According to r²SCAN+rVV10, the reaction Si-O + HCl → Si-Cl + H-O of one molecule with one Si-O bond in amorphous La2Si2O7 (at one 1.66 Å bond picked as typical, with the attacked Si bonded to 4 O, and the leaving O to 2 Si at an angle of 118° to the bond) (remark: a learned potential made the glass; other bonds change too; the molecule splits at another bond first) has a ZPE(products) − ZPE(free reactant molecule) − ZPE(empty glass) of 0.16 eV.
According to r²SCAN, an In atom (bonded to 5 O; 2.61 Å from the defect) at an O vacancy holding two H (charge 0; as two H on metals; the missing O was bonded to 2 Ga; nearest metals Ga at 1.7 Å, Ga at 1.9 Å, Ga at 2.6 Å, In at 3.4 Å and In at 3.5 Å) in amorphous In-Ga-O with In:Ga = 1:2 (remark: such values missed their lab check, which had only other elements; a learned potential made the glass; includes a lasting rearrangement of the glass) has a quadrupole coupling constant C_Q of ¹¹⁵In of 194 MHz and an asymmetry η_Q of the quadrupole coupling tensor of 0.68.
At the DLPNO-CCSD(T)/CBS//B3LYP-D4 plus ωB97M-V/SMD solvation level, the aqueous cleavage of the Si-Si bond of SiH2(SiH3)-SiH3 (a cluster model of silicon) by HF2⁻ (1 further explicit water, etchant at 1 mol/L, associative path) (remark: this method missed its lab check; the change with temperature is unreliable; with so few waters the barrier may be far off) shows a common logarithm of the transition-state theory (TST) rate per bond per second in 1 molar etchant at 80 °C of -6.5.
According to LAK ΔSCF on r²SCAN geometries, a Si atom (bonded to 3 O at 1.66 to 1.69 Å and 1 Ti at 2.87 Å; 1.1 Å from the defect's centre; 3.0 Å into the amorphous SiO2 from the electrode's outer plane) at an O vacancy (2.0 Å into the amorphous SiO2 from the electrode's outer plane) in a stack of amorphous HfO2 and amorphous SiO2 between TiN(001) electrodes with 1.7 more O per nm² (remark: atoms' shifts narrowly missed their lab check; one small model of the interface; the stack has a lower, rebuilt form; the shift's zero is unsure by a few tenths of an eV; the frozen core made Si's shifts 12% too large in test molecules) has a Si 2p XPS chemical shift from the mean binding energy 3–5.5 Å from the metal electrode in defect-free amorphous SiO₂ of -2.29 eV.
According to optB88-vdW//rev-vdW-DF2, the dissociation of adsorbed Si₂Cl₆ into adsorbed SiCl₂SiCl₃ and adsorbed Cl on the Si-terminated (011) surface of IrSi (b < a < c setting) precovered with 10.2 P per nm² (1.57 nm² cell) (remark: not checked against measurements; the surface itself rearranges; the layer rearranges into a higher form than its reference, and a lower one may exist; an adsorbed state may be short-lived) has a reaction energy with each species adsorbed separately of 0.25 eV.
According to DD-PBE0 on HSE06 geometries, molybdenum at the aluminum position in sapphire (aluminum(III) oxide) (charge +1, spin 1, about C1 symmetry, nucleus: Al with 6 O at 1.85 to 1.98 Å, 3.55 Å from the atom with the most spin, mean of 2 alike) (remark: the isotropic part lacks core polarization) has an isotropic ²⁷Al HFCC of 4.86 MHz and an axial part b of the aluminum-27 hyperfine interaction (A∥ = A_iso + 2b) of 0.71 MHz.
According to TASK on r²SCAN geometries, 3C-SiC (F-43m) with O on 1.56% of the Si sites (7.6×10²⁰ cm⁻³) (periodic array of neutral dopants, at the undoped r2SCAN lattice, site symmetry mm2, no spin-orbit coupling) (remark: not checked against measurements; other states lie between the host-like edges) has a calculated shift in bandgap energy from the undoped to the doped crystal (host-like band edges) of 0.077 eV.
According to PBEsol on HSE06 geometries, Br on O's site in bixbyite In2O3 [Ia-3] (charge +2, spin 1/2, about C1 symmetry, nucleus: In with 6 O at 2.08 to 2.30 Å, 2.3 Å from the atom with the most spin) (remark: the isotropic part lacks core polarization) has a ¹¹⁵In isotropic hyperfine constant of -130 MHz and a b(¹¹⁵In) (A∥ = a + 2b) of 5.66 MHz.
According to r²SCAN+rVV10, a shorted capacitor of wurtzite ZnO (0001) between N-ended HfN(111) electrodes (8 cation planes thick, rock-salt HfN strained to fit the film, abrupt single-domain model) (remark: this method missed its lab check; an electrode reconstructed; sensitive to the k-mesh; carriers spilled into the film in r2SCAN+rVV10, so barriers and fields reflect a pinned band edge, not the interface; includes any change in the interface's bonding) has a ΔΦ_B for electrons (P away from electrode − P toward electrode) of -0.92 eV and an effective screening length of the metal–ferroelectric interface of -0.046 angstrom.
According to r²SCAN+rVV10, the etch step (*Si)2(*SiBr)SiBr + F(g) → (*Si)2SiBrF + *SiBr• (F• breaking the Si-Si dimer bond) on (2×1)-reconstructed Si(100) carrying one Br on every dimer atom (1.18 nm² cell) (remark: this method missed its lab check on barriers; a barrierless path may exist; a lower path may exist; its electronic state is in doubt; other bonds change too; semilocal DFT tends to lower or remove radicals' barriers; the etchant has already bound at the start; the path was followed in a higher electronic state; the saddle covers only part of the step; the saddle may be that of another motion) has an activation energy of the reverse reaction of 0.56 eV.
At the harmonic transition-state theory on optB88-vdW//rev-vdW-DF2 level, the reaction (Cp)* → cyclo[CCHCHCHCH]* + H* on Co/Si-terminated CoSi(100) precovered with 15.4 Si per nm² (1.17 nm² cell) (remark: the same calculation in rev-vdW-DF2 missed its lab check on clean surfaces' barriers; the surface itself rearranges; the layer rearranges into a higher form than its reference, and a lower one may exist) shows a log10(k_f/s⁻¹) at 200 °C of -2.8, a log10(k_f/s⁻¹) at 300 °C of 0.2, a log10(k_f/s⁻¹) at 400 °C of 2.3 and a log10 of the reverse rate constant in s⁻¹ at 300 °C, per site at unit coverages of 1.1.
According to RPBE//rev-vdW-DF2, adsorbed SiHCl₃ → adsorbed SiCl₃ + adsorbed H on Ni/Si-terminated NiSi(111) bearing 0.6 iPr-dad ligands per nm² (1.54 nm² cell, iPr-dad: 1,4-diisopropyl-1,4-diazabutadiene) (remark: the reactant is unbound in this method, so this means little) has an energy barrier for the surface reaction from the adsorbed initial state of 0.47 eV.
According to ωB97M-V//ωB97X-D3(BJ), the gas-phase protolysis Rh(CH2CHCH2)3 + CH3SH → Rh(CH2CHCH2)2(CH3S) + CH3CHCH2 (remark: this method missed its lab check on transition metals' reaction enthalpies) has a 298 K reaction enthalpy of -13.4 kJ mol⁻¹, a ΔG of reaction at 100 °C and 1 bar of -22.5 kJ mol⁻¹, a ΔG of reaction at 200 °C and 1 bar of -24.3 kJ mol⁻¹, a ΔG of reaction at 300 °C and 1 bar of -26.0 kJ mol⁻¹ and a ΔG of reaction at 400 °C and 1 bar of -27.5 kJ mol⁻¹.
According to DD-RSH-CAM, a gold interstitial in 3C-carborundum [F4̄3m] (remark: a lower state may be missing; the guest may have taken a host atom's site; this method missed its lab check on levels) has a zero-phonon energy for electron capture at a centre of charge +2 of 1.67 eV, a lattice relaxation energy for electron capture by the +2 charge state of 0.29 eV, an average phonon energy for electron capture in charge state +2 of 79 meV, a lower bound on the electron–phonon coupling strength (Huang–Rhys S) for electron capture at defect charge +2 of 3.7, a classical ΔE_b for nonradiative electron capture at charge +2 of 1.62 eV and an emission maximum assuming radiative electron capture by a center of charge +2 of 1.38 eV.
At the harmonic transition-state theory on optB88-vdW//rev-vdW-DF2 level, the dissociation of adsorbed CH₃CH(CH₃)OH into adsorbed CH₃CH(CH₂)OH and H on CH₂CHCH₂-precovered Ir(111) (2.9 CH₂CHCH₂ per nm²) (1.03 nm² cell) (remark: the same calculation in rev-vdW-DF2 missed its lab check on clean surfaces' barriers; the layer rearranges into a higher form than its reference, and a lower one may exist; may be too fast, as any rise to the separated fragments isn't counted) shows a log10(k_f/s⁻¹) at 200 °C of 2.9, a log10(k_f/s⁻¹) at 300 °C of 4.5 and a log10(k_f/s⁻¹) at 400 °C of 5.7.
At the r²SCAN ΔSCF on r²SCAN+rVV10 geometries level, a C atom (bonded to 3 H and C; one of 2 alike) of intact adsorbed acetone on hydroxylated monoclinic ZrO2(-111), with 4.5 bridging OH per nm² (coverage 0.75 per nm²) (remark: its lab check passed, but had no case like this; a bond of the surface opens) shows a binding energy E_b of the carbon 1s level with respect to the vacuum level of the surface without adsorbates (calibrated to one measured line) of 289.60 eV.